{"compound": "Q³ α-cristobalite SiO₂(101) surface (4.9 SiOH nm⁻²)", "system": "band of the symmetric N-H stretch of NH2 bonded to N and Ru (one mode per cell) at the reacting site after the step O-Ru(EtCp)* + N2H4 → O-Ru(NHNH2)* + EtCpH (earlier: Ru(EtCp)(dmpd) binds at O-H and loses dmpd as Hdmpd; dmpd = 2,4-dimethylpentadienyl), lateral cell size 1.6 nm²", "method": "PBEsol", "remark": "such values missed their lab check in r2SCAN+rVV10; the product may have lower forms", "harmonic vibrational wavenumber ν̃ [cm-1]": 3296}